Formula & Symmetry & Case & Theory & Result \\
\hline
vanadium germanide (V$_{5}$Ge) & Cmmm & (100) slab, 4.1-Å-thick slab & r²SCAN & surface energy 2.41 J/m2 \\
Ta2Nb2Mn & I4/mmm & Sc substituting for Ta, 1 in 10 & PET-OMAD-S (machine-learned potential) & substitution energy 0.55 eV \\